DFT results

Compound  Symmetry  Functional  Cell volume per atom [Å3/atom]
MgNi2Cu3  R-3m  PBEsol  11.7